| Crystal | Case | Method | Remark | Result |
|---|---|---|---|---|
| a-SiO2 surface at a coverage of 4.1 OH/nm² | band of the symmetric C-H stretch of CH3 bonded to C (2 modes per cell) at the reacting site before the step O-H* + (O)2Hf(NEtMe)2* → (O)3Hf(NEtMe)* + HNEtMe (earlier: Hf(NEtMe)4 binds at O-H and loses NEtMe as HNEtMe, then the grafted group loses NEtMe as HNEtMe to another O-H), slab model with a cell area of 1.5 nm² | rev-vdW-DF2 | one small patch, and a learned potential made the glass | mean length of the stretching bonds 1.103 Å |
| β-Si3N4(0001) with NH2 and NH coverages of 6.0 and 6.0 nm⁻² | band of the antisymmetric Ru-C stretch of C bonded to O and Ru (mixed with the skeletal bend at C bonded to three C and Ru; one mode per cell) at the reacting site after the step Ru(dmbd)(CO)3 → Ru(dmbd)(CO)2* + CO (dmbd = 2,3-dimethylbutadiene), slab model with a cell area of 1.5 nm² | DFT-PBEsol | the product may have lower forms | mean length of the stretching bonds 1.862 Å |
| (-111) facet of monoclinic HfO2 hydroxylated to 2.3 terminal and 2.3 bridging OH sites per nm² | band of the O-H stretch of hydrogen-bonded OH bonded to two Hf (one mode per cell) at the reacting site before the step O-H* + InMe3 → O-InMe2* + CH4, slab model with a cell area of 1.3 nm² | r²SCAN+rVV10 | - | mean length of the stretching bonds 0.997 Å; Cartesian force constant between the bond's two atoms (along the bond) 34.0 eV/Å²; hydrogen-bond length from H to O 1.73 Å |